Relaxed structures from a DFT study of Sn substituting for Rh at the Σ3 (112)[1-10] symmetric tilt grain boundary in CsCl-type RhAl

They can include metastable forms and reference structures, such as a clean host or a free molecule. Learned potentials proposed many of the starting structures, and made any amorphous part.

A slab (Al96Rh95Sn), relaxed in r2SCAN with the first 24 atoms held:
192
Lattice="8.4246 5.159 0 -8.4246 5.159 0 0 0 41.01" pbc="T T F"
Rh -4.213 4.344 18.525
Rh 0 4.344 18.525
Rh 4.213 4.344 18.525
Rh 0 9.503 18.525
Al 0 1.785 18.557
Al -4.212 6.944 18.557
Al 0 6.944 18.557
Al 4.212 6.944 18.557
Rh -2.107 2.648 19.896
Rh 2.106 2.648 19.896
Al -6.319 5.22 19.896
Al -2.106 5.22 19.896
Al 2.106 5.22 19.896
Al 6.318 5.22 19.896
Rh -2.106 7.807 19.896
Rh 2.106 7.807 19.896
Al 0 1.784 21.236
Al -4.212 6.943 21.236
Al 0 6.943 21.236
Al 4.212 6.943 21.236
Rh -4.213 4.344 21.27
Rh 0 4.344 21.27
Rh 4.213 4.344 21.27
Rh 0 9.503 21.27
Sn 4.207 5.791 5.92
Al 4.2 3.16 6.498
Al -0.012 3.425 6.509
Al -4.224 3.451 6.459
Al -0.015 8.583 6.51
Rh -0.01 0.831 6.588
Rh -4.224 5.913 6.592
Rh -0.013 5.99 6.588
Al 2.096 1.644 7.514
Al -2.118 6.805 7.512
Al -2.049 1.698 7.609
Rh -6.325 4.193 7.647
Rh -2.125 4.196 7.648
Rh 2.179 4.281 7.603
Rh 6.222 4.283 7.603
Al 2.027 6.854 7.61
Rh 4.202 7.643 8.841
Rh 0.034 2.584 8.909
Al -4.224 5.123 8.872
Al 4.201 5.12 8.882
Al -0.016 5.151 8.853
Rh -4.222 7.711 8.912
Rh -0.056 7.743 8.91
Al -0.005 10.309 8.854
Al -2.117 3.44 10.036
Al 2.112 3.446 10.034
Al -2.131 8.605 10.036
Al 2.097 8.599 10.035
Rh -6.323 6.023 10.096
Rh -2.12 6.023 10.095
Rh 2.09 6.024 10.094
Rh 6.314 6.024 10.093
Al -0.001 1.724 11.296
Rh -4.221 4.293 11.3
Rh -0.002 4.303 11.296
Rh 4.204 4.301 11.31
Al -4.22 6.873 11.302
Al -0.016 6.884 11.296
Al 4.204 6.885 11.285
Rh -0.015 9.463 11.296
Rh -2.112 2.599 12.512
Rh 2.102 2.599 12.521
Al -6.326 5.172 12.5
Al -2.112 5.172 12.5
Al 2.096 5.173 12.507
Al 6.314 5.173 12.507
Rh -2.116 7.759 12.522
Rh 2.098 7.759 12.512
Rh -0.005 0.875 13.719
Al -4.218 3.461 13.721
Al -0.005 3.462 13.72
Al 4.207 3.46 13.728
Rh -4.218 6.035 13.727
Rh -0.007 6.034 13.719
Rh 4.206 6.035 13.715
Al -0.007 8.62 13.72
Al -2.11 1.743 14.947
Al 2.102 1.744 14.949
Rh -6.323 4.329 14.942
Rh -2.111 4.329 14.942
Rh 2.102 4.33 14.945
Rh 6.314 4.33 14.945
Al -2.111 6.902 14.949
Al 2.101 6.902 14.947
Rh -4.215 2.606 16.121
Rh -0.003 2.607 16.121
Rh 4.209 2.608 16.127
Rh -0.003 7.766 16.122
Al -0.003 0.034 16.169
Al -4.215 5.192 16.17
Al -0.004 5.192 16.169
Al 4.209 5.193 16.169
Al -2.108 3.476 17.413
Al 2.104 3.476 17.414
Rh -6.321 6.069 17.387
Rh -2.107 6.069 17.387
Rh 2.104 6.069 17.387
Rh 6.317 6.069 17.387
Al -2.107 8.635 17.414
Al 2.105 8.635 17.413
Al -2.107 3.476 22.377
Al 2.106 3.477 22.377
Rh -6.32 6.07 22.406
Rh -2.107 6.07 22.407
Rh 2.105 6.07 22.407
Rh 6.317 6.07 22.407
Al -2.107 8.635 22.377
Al 2.105 8.635 22.377
Al -0.002 0.035 23.625
Al -4.214 5.194 23.625
Al -0.002 5.194 23.625
Al 4.21 5.194 23.625
Rh -4.214 2.609 23.671
Rh -0.002 2.609 23.672
Rh 4.21 2.609 23.672
Rh -0.002 7.768 23.671
Al -2.109 1.744 24.841
Al 2.103 1.744 24.841
Al -2.109 6.903 24.841
Al 2.103 6.903 24.841
Rh -6.321 4.328 24.851
Rh -2.109 4.328 24.851
Rh 2.103 4.328 24.851
Rh 6.316 4.328 24.851
Rh -0.004 0.882 26.071
Al -4.216 3.466 26.075
Al -0.004 3.466 26.075
Al 4.209 3.466 26.075
Rh -4.216 6.04 26.071
Rh -0.004 6.041 26.071
Rh 4.208 6.04 26.071
Al -0.004 8.625 26.075
Rh -2.111 2.597 27.28
Rh 2.101 2.597 27.28
Al -6.323 5.178 27.282
Al -2.111 5.177 27.282
Al 2.101 5.178 27.282
Al 6.313 5.177 27.282
Rh -2.111 7.756 27.28
Rh 2.102 7.757 27.28
Al -0.006 1.733 28.509
Rh -4.218 4.321 28.489
Rh -0.006 4.321 28.489
Rh 4.206 4.321 28.489
Al -4.218 6.892 28.509
Al -0.005 6.892 28.509
Al 4.207 6.892 28.509
Rh -0.006 9.479 28.489
Al -2.112 3.443 29.714
Al 2.1 3.443 29.714
Rh -6.325 6.022 29.702
Rh -2.113 6.022 29.702
Rh 2.1 6.022 29.702
Rh 6.312 6.022 29.702
Al -2.112 8.602 29.714
Al 2.1 8.602 29.714
Rh -4.219 2.586 30.906
Rh -0.007 2.586 30.906
Rh 4.205 2.586 30.906
Rh -0.007 7.745 30.906
Al -0.007 0.003 30.972
Al -4.219 5.163 30.972
Al -0.007 5.162 30.972
Al 4.206 5.163 30.972
Rh -6.325 4.29 32.092
Rh -2.113 4.29 32.092
Rh 2.099 4.29 32.092
Rh 6.311 4.29 32.092
Al -2.113 1.716 32.151
Al 2.099 1.717 32.151
Al -2.113 6.875 32.151
Al 2.099 6.876 32.151
Rh -0.005 0.794 33.357
Rh -4.217 5.954 33.357
Rh -0.005 5.954 33.357
Rh 4.207 5.954 33.357
Al -4.218 3.397 33.482
Al -0.006 3.397 33.482
Al 4.206 3.397 33.482
Al -0.006 8.556 33.482
Rh -2.111 2.556 34.421
Rh 2.101 2.557 34.421
Rh -2.111 7.715 34.421
Rh 2.101 7.716 34.421
Al -6.323 5.146 34.494
Al -2.111 5.145 34.495
Al 2.101 5.146 34.494
Al 6.314 5.145 34.495

A slab (Al96Rh95Sn), relaxed in r2SCAN with the first 24 atoms held:
192
Lattice="8.4246 5.159 0 -8.4246 5.159 0 0 0 41.01" pbc="T T F"
Rh -4.213 4.344 18.525
Rh 0 4.344 18.525
Rh 4.213 4.344 18.525
Rh 0 9.503 18.525
Al 0 1.785 18.557
Al -4.212 6.944 18.557
Al 0 6.944 18.557
Al 4.212 6.944 18.557
Rh -2.107 2.648 19.896
Rh 2.106 2.648 19.896
Al -6.319 5.22 19.896
Al -2.106 5.22 19.896
Al 2.106 5.22 19.896
Al 6.318 5.22 19.896
Rh -2.106 7.807 19.896
Rh 2.106 7.807 19.896
Al 0 1.784 21.236
Al -4.212 6.943 21.236
Al 0 6.943 21.236
Al 4.212 6.943 21.236
Rh -4.213 4.344 21.27
Rh 0 4.344 21.27
Rh 4.213 4.344 21.27
Rh 0 9.503 21.27
Al -4.216 3.42 6.513
Al -0.004 3.42 6.513
Al 4.209 3.42 6.513
Al -0.004 8.579 6.513
Rh -0.004 0.83 6.588
Rh -4.216 5.989 6.588
Rh -0.004 5.989 6.588
Rh 4.209 5.989 6.588
Al -2.111 1.672 7.527
Al 2.102 1.672 7.527
Al -2.111 6.831 7.527
Al 2.102 6.831 7.527
Rh -6.322 4.228 7.652
Rh -2.11 4.228 7.652
Rh 2.102 4.228 7.652
Rh 6.315 4.228 7.652
Rh -0.006 2.566 8.916
Al -4.218 5.151 8.858
Al -0.005 5.151 8.858
Al 4.207 5.151 8.858
Rh -4.218 7.725 8.916
Rh -0.006 7.725 8.916
Rh 4.207 7.725 8.916
Al -0.005 10.31 8.858
Al -2.112 3.438 10.039
Al 2.101 3.438 10.039
Al -2.112 8.597 10.039
Al 2.101 8.597 10.039
Rh -6.324 6.021 10.101
Rh -2.112 6.021 10.101
Rh 2.101 6.021 10.101
Rh 6.313 6.021 10.101
Al -0.005 1.72 11.295
Rh -4.217 4.299 11.305
Rh -0.005 4.299 11.305
Rh 4.207 4.299 11.305
Al -4.217 6.879 11.295
Al -0.005 6.879 11.295
Al 4.207 6.879 11.295
Rh -0.005 9.458 11.305
Rh -2.111 2.598 12.523
Rh 2.102 2.598 12.522
Al -6.323 5.17 12.501
Al -2.11 5.17 12.501
Al 2.102 5.17 12.501
Al 6.314 5.17 12.501
Rh -2.111 7.757 12.523
Rh 2.101 7.757 12.522
Rh -0.004 0.872 13.722
Al -4.216 3.459 13.721
Al -0.004 3.459 13.721
Al 4.209 3.459 13.721
Rh -4.216 6.031 13.722
Rh -0.003 6.031 13.722
Rh 4.209 6.031 13.722
Al -0.003 8.618 13.721
Al -2.109 1.741 14.948
Al 2.103 1.741 14.948
Rh -6.321 4.328 14.946
Rh -2.109 4.328 14.946
Rh 2.104 4.327 14.946
Rh 6.316 4.328 14.946
Al -2.109 6.9 14.948
Al 2.104 6.9 14.948
Rh -4.214 2.605 16.123
Rh -0.002 2.605 16.123
Rh 4.211 2.605 16.123
Rh -0.002 7.764 16.123
Al -0.002 0.032 16.169
Al -4.214 5.191 16.169
Al -0.002 5.191 16.169
Al 4.21 5.191 16.169
Al -2.107 3.475 17.414
Al 2.106 3.475 17.414
Rh -6.319 6.068 17.387
Rh -2.107 6.068 17.387
Rh 2.105 6.068 17.387
Rh 6.317 6.068 17.387
Al -2.107 8.634 17.414
Al 2.105 8.634 17.414
Al -2.107 3.477 22.378
Al 2.105 3.477 22.377
Rh -6.32 6.07 22.406
Rh -2.108 6.07 22.406
Rh 2.104 6.069 22.407
Rh 6.317 6.07 22.407
Al -2.107 8.636 22.378
Al 2.105 8.636 22.378
Al -0.002 0.034 23.625
Al -4.215 5.194 23.624
Al -0.003 5.193 23.625
Al 4.209 5.195 23.623
Rh -4.215 2.612 23.671
Rh -0.002 2.608 23.672
Rh 4.209 2.61 23.67
Rh -0.003 7.767 23.672
Al -2.11 1.745 24.84
Al 2.102 1.744 24.841
Al -2.11 6.903 24.841
Al 2.102 6.903 24.84
Rh -6.323 4.328 24.852
Rh -2.109 4.328 24.852
Rh 2.101 4.327 24.852
Rh 6.315 4.328 24.852
Rh -0.004 0.879 26.073
Al -4.217 3.468 26.078
Al -0.006 3.465 26.075
Al 4.207 3.468 26.071
Rh -4.217 6.041 26.067
Rh -0.007 6.039 26.073
Rh 4.206 6.046 26.064
Al -0.005 8.624 26.075
Rh -2.109 2.595 27.281
Rh 2.1 2.596 27.282
Al -6.322 5.176 27.287
Al -2.116 5.176 27.287
Al 2.1 5.179 27.28
Al 6.311 5.179 27.28
Rh -2.112 7.755 27.282
Rh 2.095 7.754 27.281
Al -0.001 1.728 28.511
Rh -4.22 4.317 28.488
Rh -0.007 4.318 28.492
Rh 4.205 4.331 28.475
Al -4.22 6.889 28.499
Al -0.014 6.888 28.511
Al 4.205 6.897 28.507
Rh -0.009 9.478 28.493
Al -2.11 3.44 29.713
Al 2.103 3.442 29.712
Rh -6.314 6.017 29.709
Rh -2.128 6.017 29.708
Rh 2.098 6.021 29.708
Rh 6.308 6.02 29.71
Al -2.119 8.601 29.713
Al 2.092 8.6 29.713
Rh -4.223 2.607 30.905
Rh 0.008 2.57 30.9
Rh 4.203 2.587 30.891
Rh -0.028 7.73 30.899
Al -4.221 5.191 31.036
Al -0.01 5.154 30.964
Al 4.202 5.166 30.96
Al 8.414 5.154 30.964
Al -2.114 1.714 32.145
Rh -6.326 4.3 32.089
Rh -2.119 4.298 32.087
Rh 2.086 4.264 32.112
Rh 6.317 4.263 32.113
Al 2.092 6.873 32.145
Al 2.148 1.69 32.172
Al -2.169 6.848 32.173
Rh -0.022 0.799 33.339
Rh -0.002 5.96 33.338
Rh 4.2 5.959 33.33
Al -4.222 3.403 33.423
Al 4.201 3.376 33.385
Al -0.028 3.392 33.463
Al 0.006 8.55 33.464
Rh -2.144 2.597 34.411
Rh 2.122 7.759 34.411
Rh 2.1 2.524 34.47
Al -6.364 5.149 34.488
Al -2.085 5.149 34.484
Al 2.133 5.157 34.508
Al 6.266 5.155 34.51
Rh -2.123 7.684 34.472
Sn -4.223 7.348 35.965
